{"compound": "h-BN", "space_group": "P6₃/mmc, hexagonal", "system": "Si replacing B paired with O replacing N, at the measured lattice, charge +1, spin 1/2, about Cs symmetry, nucleus: B with 3 N at 1.44 to 1.45 Å, 3.21 Å from the atom with the most spin, mean of 2 alike", "method": "r2SCAN on HSE06 geometries", "CQ(¹¹B) [MHz]": 3.73, "net spin within the atom's Voronoi cell [electrons]": 0.006}